Calculated properties

Within rev-vdW-DF2, cyclic C(CH<sub>3</sub>)CH<sub>2</sub>CH<sub>2</sub>CHCH adsorbed on the Ir(100) surface is found to have a net Bader charge of the adsorbate of -0.09 e, a ΔΦ<sub>ads</sub> at an area of 1.19 nm² per adsorbate of -0.94 eV and an upper end of the adsorbate's harmonic vibrational spectrum of 3006 cm⁻¹.
Within HISS, an Al vacancy in the interfacial region of pseudomorphic Al<sub>0.25</sub>Ga<sub>0.75</sub>N on GaN(0001) (6.1 Å into the Al0.25Ga0.75N from interface 2, the N face, (000-1), of GaN against Al0.25Ga0.75N, at a site bonded to 4 N, Fermi level at the VBM of GaN, against fcc Al) (remark: one site in one model; the defect moves or rebonds away from this site; a hybrid's energy for a metal is a doubtful reference; not checked against measurements) is found to have a defect formation energy in charge state +4 of 6.48 eV, a defect formation energy in charge state +3 of 6.87 eV and a defect formation energy in charge state +2 of 8.36 eV.
The point defect Ru<sub>Zr</sub> in monoclinic ZrO<sub>2</sub> (P2<sub>1</sub>/c) (charge +2, spin 1, about C1 symmetry, nucleus: O with 1 Ru at 1.90 Å and 2 Zr at 2.21 to 2.22 Å, 1.9 Å from the atom with the most spin) was studied in r²SCAN on HSE06 geometries (remark: the ground state is unsure), where its quadrupolar coupling constant χ of oxygen-17 equals -6.29 MHz and its atomic spin population (Voronoi partitioning) equals 0.221 electrons.
Within PBEsol, a 6-atom Sb cluster on Al(111) (unreacted with the surface) (remark: the same calculation in r2SCAN+rVV10 missed its lab check) is found to have a relative energy of the upright or heaped isomer with respect to the flat-lying isomer of 0.57 eV.
Within rev-vdW-DF2, an ordered monolayer of the carboxylic acid C9H18O2 (R-COOH → RCOO* + ½ H2, R = octyl) on bare WC(0001), ending in W (5.47 × 10¹⁴ molecules/cm², 2 per cell) is found to have a number of gauche defects in the tails of 0 per cell, a mean count of surface attachment bonds of 2 per molecule and an average O–W bond length (molecule–surface) of 2.12 Å.
Within ωB97M-V/SMD//B3LYP-D4, the intermediate in the aqueous cleavage of the Ge-O bond of Ge(OH)3-OSiH3 (a cluster model of SiGe's oxide) by F⁻ (6 further explicit waters, etchant at 1 mol/L, associative path; at this point: adduct) is found to have a Ge–O(leaving group) Wiberg bond index of 0.54, a partial charge on the central Ge from IAO population analysis of 1.75 e, an IAO charge on the leaving O of -1.00 e and a Wiberg bond index (WBI) for the new Ge-F bond of 0.48.
Within RPBE on r²SCAN geometries, hafnium diffusing by the vacancy mechanism in NiSi<sub>2</sub> (Fm-3m) (substituting for Ni, as a complex with a vacant Ni site) (remark: the same calculation in r2SCAN missed its lab check) is found to have an activation energy for diffusion with a frozen-in vacancy concentration of 1.48 eV.
The point defect Zn<sub>Ge</sub> in rutile GeO<sub>2</sub> (P4<sub>2</sub>/mnm) (M<sub>tot</sub> = 2 μ_B at q = 0, M<sub>tot</sub> = 1 μ_B at q = -1, metastable state at q = 0) was studied in HSE06 (remark: from an extrapolated curve; such values missed their lab check), where its E(q = 0, R<sub>eq</sub> of q = -1) − E(q = 0, R<sub>eq</sub> of q = 0) equals 0.87 eV and its mean number of phonons emitted (Huang–Rhys factor) on relaxing in charge state 0 from the charge -1 geometry equals 19.
gaseous TeCl(NHtBu) (name: (tert-butylamido)chlorotellurium) was studied in r²SCAN-D4//ωB97X-D3(BJ) (remark: not checked against measurements), where its IE_v equals 7.98 eV, its vertical first electron affinity equals 0.20 eV, its EA (adiabatic) equals 1.59 eV and its vertical detachment energy (VDE) of the anion equals 2.71 eV.
The reaction In(CH3)3(g) + NH2* → NH(In(CH3)2)* + CH4(g) (exchange with a surface group; the two bonds swap partners) at a surface In atom on otherwise clean InN(10-10) (a neighbouring N bears H, 1.61 nm² cell) was studied in HSE06-D3(BJ)//r²SCAN+rVV10 (remark: not checked against measurements; other bonds change too; the surface rearranged as it relaxed), where its reaction energy with both reactants and products at infinite separation equals -1.90 eV, its E(adsorbed products) − E(separated reactants), before desorption equals -2.20 eV and its energy cost of desorbing the gaseous product from the surface equals 0.30 eV.
A Zn atom (neighbours O at 1.97, 2.00 and 2.02 Å; H at 1.69 Å; nearest metal Zn at 2.91 Å; 1.69 Å from the defect) at an O vacancy holding one H (charge -1; as H on metal; the missing O was bonded to 2 Ga and 2 Zn; nearest metals Ga at 1.8 Å, Zn at 2.1 Å, Zn at 2.1 Å, Ga at 2.4 Å and Ga at 3.3 Å) in amorphous Ga-Zn-O with Ga:Zn = 2:1 was studied in r²SCAN ΔSCF (remark: not checked against measurements; a learned potential made the glass; metals trap two of the electrons; includes a lasting rearrangement of the glass; without the cell's charged background, about 0.2 eV higher per unit of positive charge), where its Zn 2p chemical shift in binding energy, referenced to the average of all Zn sites in the defect-free film equals 0.46 eV.
Within PBEsol ΔSCF on r²SCAN geometries, Ga on Al's site next to a vacancy of O in alpha-Al2O3 (R-3c) (charge -2, atom: Ga with 4 O at 2.13 to 2.73 Å and 3 Al at 2.33 to 2.65 Å, part of the defect) (remark: such values missed their lab check, which had only other elements) is found to have a Ga 2p core-level binding energy shift relative to substitutional Ga on the Al site in charge state 0 of -2.68 eV.
the gas-phase protolysis TiCpCl3 + HCOOH → Ti(HCOO)Cl3 + CpH was studied in transition-state theory with Eckart tunneling on PW6B95-D3(BJ)//ωB97X-D3(BJ) (remark: the same calculation in ωB97M-V missed its lab check on rates), where its log10 of the bimolecular rate constant in cm³/(molecule·s) at 100 °C (high-pressure limit) equals -34.0, its log10 of the bimolecular rate constant in cm³/(molecule·s) at 200 °C (high-pressure limit) equals -30.2, its log10 of the bimolecular rate constant in cm³/(molecule·s) at 300 °C (high-pressure limit) equals -27.6 and its log10 of the bimolecular rate constant in cm³/(molecule·s) at 400 °C (high-pressure limit) equals -25.8.
Within r²SCAN+rVV10, the reaction Ge-H* + InMe3 → Ge-Me* + InHMe2 (ligand's swap with surface hydrogen) on dimerized Ge(100)-(2×1), θ(H) = 1 ML, one H on every dimer atom (cell cross-section 1.28 nm² parallel to the surface) is found to have a formed Ge-C bond length in the final state (FS) of 1.98 Å.
Within HSE06, a Si atom (bonded to 3 O at 1.65 to 1.67 Å and 1 Si at 2.44 Å; 1.3 Å from the defect's centre; 5.7 Å into the amorphous SiO2 from the interface) at an O vacancy (charge 0; 5.5 Å into the amorphous SiO2 from the interface) in a stack of SiO<sub>2</sub> on (1-100) GaN (remark: one small model of the interface) is found to have a ground-state IAO charge of Si of 1.41 e.
A Ga atom (bonded to 4 O at 1.82 to 1.88 Å) in amorphous In-Ga-Zn oxide (In:Ga:Zn = 4:1:1) (defect-free, quenched sample 7) was studied in r²SCAN (remark: such values missed their lab check; a learned potential made the glass), where its NQCC C_Q for Ga-71 equals 11.4 MHz and its asymmetry parameter of the nuclear quadrupole interaction equals 0.31.
Within RPBE, Ta at the coincidence interface of Ir(111) with Ta-terminated WC-type TaN(0001) (A = 1.02 nm² per solute, coincidence lattice of 16:13 surface meshes, azimuthal rotation 13.9°, TaN strained by 2.7% and 2.7%) (remark: the same calculation in r2SCAN missed its lab check; an idealized interface, with no sites tried inside the TaN; the conductor would break within itself first) is found to have a Rice-Wang ΔW<sub>sep</sub> per solute, solute retained on the cleaved TaN surface (< 0 embrittling) of 3.09 eV.
Within r²SCAN with HSE06 band edges, the point defect Li<sub>C</sub> in Si<sub>2</sub>CN<sub>4</sub> (Aea2) (remark: the host's gap may be too narrow) is found to have a (2+/+) charge transition level above the VBM of 2.09 eV, a (2+/+) charge transition level below the CBM of 3.68 eV, a (+/0) charge transition level above the VBM of 2.86 eV and a (+/0) charge transition level below the CBM of 2.91 eV.
Within binary-encounter-Bethe (BEB) theory on G0W0 levels//ωB97X-D3(BJ), gaseous MoOS (name: oxosulfidomolybdenum) (remark: not checked against measurements) is found to have a total ionization cross section at an incident electron energy of 70 eV of 11.3 Å², a total ionization cross section at an incident electron energy of 100 eV of 10.8 Å², a total ionization cross section at an incident electron energy of 200 eV of 8.50 Å², a total ionization cross section at an incident electron energy of 500 eV of 4.97 Å² and a total ionization cross section at an incident electron energy of 1000 eV of 3.01 Å².
Within r²SCAN, an O atom (bonded to 1 In, 1 Ga and 2 Zn; 2.80 Å from the defect) at interstitial H (charge -1; as a hydroxyl; nearest metals Ga at 2.4 Å, Zn at 2.6 Å, In at 2.8 Å, Ga at 3.0 Å and Ga at 3.1 Å) in amorphous In-Ga-Zn oxide (In:Ga:Zn = 2:3:1) (remark: such values missed their lab check; a learned potential made the glass; metals trap two of the electrons, and in HSE06 such forms are almost never as stable as charge +1; includes a lasting rearrangement of the glass) is found to have a C_Q (e²qQ/h) of ¹⁷O of 2.56 MHz and an asymmetry parameter of the nuclear quadrupole interaction of 0.44.
Within HSE06 on r²SCAN geometries, SiGe:V (F-43m, [V] = 1.5×10²¹ cm⁻³, 6.25% of the Ge sublattice) (chemically ordered alloy, periodic neutral impurities, r2SCAN lattice of the undoped host, spin-orbit coupling neglected) (remark: not checked against measurements) is found to have a calculated band gap of the pristine host of 1.091 eV.
Within PBEsol, the band of the torsion of OH bonded to Ga (one mode per cell) at the reacting site before the step O-H* + TiCl4 → O-TiCl3* + HCl on amorphous InGaZnO4 with 6.9 OH per nm² (1.2 nm² cell) (remark: not checked against measurements; one small patch, and a learned potential made the glass) is found to have a surface-normal component of the infrared intensity per cell of 0.3 km/mol.
An O atom (bonded to 2 Ga and 1 Zn; to 2 Ga and 2 Zn without the defect; 3.10 Å from the defect) at an O vacancy (charge 0; the missing O was bonded to 1 In, 1 Ga and 1 Zn; nearest metals In at 2.3 Å, Zn at 2.3 Å, Ga at 2.6 Å, Ga at 2.6 Å and Zn at 3.2 Å) in amorphous InGaZnO_x (In/Ga/Zn molar ratio 1/4/1) was studied in r²SCAN (remark: such values missed their lab check; a learned potential made the glass; it may ionize in a larger cell; includes a lasting rearrangement of the glass), where its C_Q (e²qQ/h) of ¹⁷O equals 5.88 MHz and its asymmetry parameter of the nuclear quadrupole interaction equals 0.13.
Within PBEsol on r²SCAN geometries, an added Sb atom in hydrogenated amorphous silicon carbide with 42% H (SiC:H) (0 charge state, average over supercells) (remark: not checked against measurements; the glass is a bond-switching model; a lower path may be missing) is found to have an energy barrier to migrate 10 Å from the most stable site of 2.67 eV.